First-principles data

[DFT-r2SCAN] CdGeBr4Cl2, sheet: electron affinity (EA) = 5.2 eV
[DFT (LDA)] beta-cristobalite silicon(IV) oxide (I-42d, #122): calculated VBM–CBM gap = 7.5 eV [experiment: SiO2 (phase not stated): band gap = 8.8 eV (approximate value)]
[DFT-PBEsol] TaAsP (C2/m), (100) surface, 8.0 Å film: vacuum work function = 5.0 eV
[HSE06@PBE] InGaAlP3 (Cm): calculated lowest direct bandgap = 2.411 eV
[DFT-r2SCAN] Zn4SSe3 (R3m), (11-20) surface, 3.9 Å film: valence band maximum below the vacuum level = 6.1 eV
[PBEsol0] β-trigermanium tetranitride (P63/m, #176), V_Ge[0], 28-atom cell (remark: doubtful): calculated width of the largest electronic gap close to EF = 1.988 eV
[HSE06@PBE] zinc silicon nitride(11-20) surface (R3m, #160), 9.3 Å film: calculated VBM–CBM gap = 2.5 eV
[DFT-PBE] hcp yttrium(11-20) surface (P63/mmc, #194), 5.4 Å film (remark: doubtful: it includes the strain energy of another functional's geometry): surface energy = 1.0 J m⁻²
[DFT (LDA)] GaAl3As3Sb(010) surface (Cm, #8), 8.1 Å film: electron affinity (EA) = 4.4 eV
[DFT-PBEsol] Cu3O4 (Fd-3m, #227): calculated VBM–CBM gap = 0.0 eV
[DFT-PBEsol] Hf3TiS8, sheet: electron affinity (EA) = 5.5 eV
[PW91] TiGeSi (Fdd2, #43) (remark: doubtful: it includes the strain energy of another functional's geometry): formation energy = -0.4 eV atom⁻¹